* underdense amorphous InGaZnO₄ of density 4.75 g/cm³, O atom (bonded to 3 In; 3.35 Å from the defect) at an O vacancy (charge +2; the missing O was bonded to 3 In; nearest metals In at 2.2 Å, In at 2.3 Å, In at 2.6 Å, Ga at 3.3 Å and Zn at 3.7 Å): r2SCAN (remark: not checked against measurements; a learned potential made the glass; includes a lasting rearrangement of the glass; without the cell's charged background, about 0.2 eV higher per unit of positive charge; with the core hole its sign may differ) initial-state O 1s core-level binding energy shift relative to the O average in the defect-free film 0.25 eV, initial-state ΔBE(O 1s) vs. the same atom without the defect 0.38 eV